Calculated properties

Compound, Case, Method, Remark, Result
Ru(0001) (clean surface), "trichloro(cyclopentadienyl)hafnium adsorbed on a full inhibitor layer of (dimethylamino)trimethylsilane (bound by SiMe3(NMe2) → SiC5H14N* + ½ H2; 1.9 per nm²), less one molecule per cell,, 1.57 nm² supercell, gas pressure 10 Pa", transition-state theory on r2SCAN+rVV10, not checked against measurements; with estimated vibrations, "log10(θ) at adsorption-desorption equilibrium for the intact molecule, 250 °C, reactions ignored 0.0"
amorphous HfO2 with 6.7 OH per nm², "MoO2Cl2 adsorbed on a full inhibitor layer of ethanol (bound by EtOH + OH* → C2H5O* + H2O; 5.9 per nm²), 1.19 nm² cell, gas at 10 Pa", transition-state theory on optB88-vdW//r2SCAN+rVV10, not checked against measurements; one patch of a glass that a learned potential made; with estimated vibrations, "log10(θ) at adsorption-desorption equilibrium for the intact molecule, 400 °C, reactions ignored -8.2"